* α-Pt2Si(112)/rhombohedral KNdS2(10-14) stack: r²SCAN+rVV10 shortest interfacial contact distance 2.45 angstrom, interfacial dipole energy 2.10 eV
* PbTiO3/CaSnO3 on GdScO3(001): a dielectric-dependent hybrid with spin–orbit coupling hole barrier from PbTiO3 into CaSnO3 1.89 eV, computed Eg(PbTiO3) 2.42 eV, computed Eg(CaSnO3) 4.95 eV